monoclinic CoF3 (C2/c), transition: Néel
functional: r2SCAN fit to orders, Monte Carlo
Néel point from a spin-model fit to magnetic orders: 426 K
measured: CoF3 (perovskite): Néel temperature = 460 K